DFT results

Within PBE+D3(BJ), S4 Sn1 V1 in P3̄m1, no. 164 is found to have a formation energy of -0.7 eV/atom.
ordered Na₀.₅Li₀.₅SbSe₂ in Pmm2, no. 25 (3/3 SL) was studied in r2SCAN meta-GGA, where its formation energy equals -0.7 eV/atom.
A 2D slab of Ga1 S1 Sb1 Se2 was studied in PBE+D3(BJ), where its formation energy equals -0.3 eV/atom.
Within r2SCAN meta-GGA, TaNbCS in Imm2 is found to have a formation energy of -0.8 eV/atom.
Al1 In1 N3 Y1 in P3m1, no. 156 was studied in DFT (PBEsol), where its formation energy equals -0.9 eV/atom.
Within SevenNet-l3i5 (machine-learned potential), Cl1 F1 Ti1 in P6₃/mmc, no. 194 is found to have a formation energy of -2.0 eV/atom.
Within DFT (PBEsol), Ag1 Al1 in P4/nmm, no. 129 is found to have a formation energy of -0.1 eV/atom.
Within DFT (PBEsol), HfTiSiGe in Pmma (2 + 2 superlattice) is found to have a formation energy of -0.5 eV/atom.